Calculated properties

RhAgAuZn3 in I4/mmm | AM05 (remark: doubtful: it includes the strain energy of another functional's geometry) | mixing energy relative to RhAu2Zn3 and RhAg2Zn3 in the P4/mmm structure -13.64 meV/atom